First-principles data

Crystal, Space group, Theory, Result
Ta2CO, P3m1, MACE-MPA-0 (machine-learned potential), V/N 13 Å3/atom
V₃CN₂, Ima2, r2SCAN, formation enthalpy -0.8 eV atom⁻¹